Calculated properties

r2SCAN gives a neutral Ca monovacancy in TcCaF6 in Fm-3m, no. 225 (32-atom simulation cell) (remark: doubtful: the average over energy may be far from the value at the Fermi level itself, and can even change the other way) a DOS near EF (about ±0.4 eV) of 1.020 states/eV per atom. r2SCAN predicts that the (11-20) SmNa3Br6 surface in R-3, no. 148 (3.7 Å thick film) has a largest atomic spin magnetic moment of 5.190 Bohr magnetons. HISS gives a neutral Te monovacancy (site 2 of 2) in PtLa8As3Te4 in R-3m, no. 166 (32-atom simulation cell) a DOS near EF (about ±0.4 eV) of 0.562 states/eV per atom. r2SCAN predicts that a neutral Ge monovacancy (next to 3 Co, 2 Ge and 6 Pd) in CoPdGe in P-62m, no. 189 (27-atom simulation cell) (remark: not the ground state; doubtful) has a total spin magnetic moment of the cell of 15.29 Bohr magnetons. PBEsol gives the (100) surface of AgCuIn2Te4 in I-42m (6.3 Å film) a valence band maximum below the vacuum level of 4.91 eV. HSE06 predicts that the (11-20) AlGaPd2Mg4 surface in P-6m2, no. 187 (6.6 Å thick film) (remark: doubtful: it includes the strain energy of another functional's geometry) has a surface energy γ of 1.11 J m⁻². r2SCAN predicts that Co substituting for Fe in Zr3Fe in P4/mmm (1 in 8) has a DOS near EF (about ±0.4 eV) of 1.084 states/eV per atom, a spin polarization P close to the Fermi level of -12.43 %, a total spin magnetic moment of the cell of 8.27 Bohr magnetons and a largest atomic spin magnetic moment of 1.732 Bohr magnetons. HSE06 predicts that Si at the Sb position in Ga2In2As3Sb in Fmm2, no. 42 (1/4 substitution) has a calculated largest eigenvalue gap in the neighborhood of the Fermi level of 0.445 eV and a calculated electronic gap between occupied and empty levels of 0.000 eV. HISS gives Ge at the C position (site 4 of 6) in V3NbTa4C8 in Pmm2, no. 25 (1/16 substitution) a DOS near EF (about ±0.4 eV) of 0.239 states/eV per atom. HSE06 gives P at the Ge position in α-PbO2-type GeO2 (1/8 substitution) (remark: doubtful: it includes the strain energy of another functional's geometry) an energy of substitution of 2.29 eV. BLYP gives neutral interstitial C in Bi3Ca9N2 in P-3m1, no. 164 (28-atom simulation cell) a DOS near EF (about ±0.4 eV) of 0.168 states/eV per atom. LDA gives MoCu2Cl6 in R-3, no. 148 a DOS near EF (about ±0.2 eV) of 0.477 states/eV per atom, a spin polarization P close to the Fermi level of 99.98 % and a largest atomic spin magnetic moment of 1.635 Bohr magnetons. MACE-MPA-0 (machine-learned potential) predicts that Zr2Hf2MgN5 in Cm, no. 8 has a bulk modulus K of 225 GPa. PET-OMat-S (machine-learned potential) predicts that Ni3Rh2 in Immm, no. 71 has a G_Hill of 92.83 GPa, a Young's modulus (Voigt–Reuss–Hill average) of 240.6 GPa, a VRH Poisson's ratio of 0.296, a polycrystalline P-wave velocity of 5.555 km/s, a transverse elastic wave velocity in the polycrystal of 2.990 km/s and a Debye temperature (elastic) of 431.6 K. PBEsol predicts that a neutral Ge vacancy in Ag2In2GeSe6 in Cc (44-atom cell, from the pure elements) has a formation energy E_f of 2.13 eV. r2SCAN+SOC gives a neutral Cu-on-Pt antisite in Pt2CuGa in I4/mmm (32-atom cell, from the pure elements) a formation energy E_f of 0.69 eV. r2SCAN+SOC predicts that the (100) PdLaGeP surface in P4/nmm, no. 129 (6.2 Å thick film) has a calculated band-gap energy of 0.00 eV. HSE06 gives the (110) surface of NbAu4 in I4/m (13.5 Å film) (remark: doubtful: it includes the strain energy of another functional's geometry) a surface energy γ of 1.12 J m⁻². rev-vdW-DF2 gives the (110) AlFe2Cr surface in P4/mmm, no. 123 (5.9 Å thick film) a total magnetic moment per atom of 0.00 μ_B/atom. r2SCAN gives a neutral Rb monovacancy (site 1 of 3) in Rb3FrSe2 in P-4m2, no. 115 (24-atom simulation cell) a mean radial shift ⟨Δr⟩ of the defect's first neighbours (negative if inward) of 0.170 Å and a greatest distance moved by any host atom of 0.224 Å. PBEsol gives a neutral C monovacancy (next to 6 Nb) in TiWNb2C4 in R3m, no. 160 (32-atom cell, chemical potentials of the pure elements) a formation energy E_f of 0.37 eV. r2SCAN predicts that PdNaKS2 in Cmc2_1, no. 36 has a unit-cell parameter a of 3.610 Å, a unit-cell edge length b of 11.09 Å, a c of 11.15 Å, a mass per unit volume of 3.460 g cm⁻³, a mean nearest-neighbour distance of 2.627 Å and an average distance from Pd to its 4 nearest neighbors of 2.377 Å. r2SCAN-L gives a sheet of BiTeSe4 in P-1 (1 layer) a work function Φ of 5.84 eV. PBEsol gives SrZnO2 in P3121 a mean clamped-ion dielectric constant of 4.007, a mean long-wavelength refractive index of 2.002 and an optical anisotropy Δn (ne − no) of 0.007.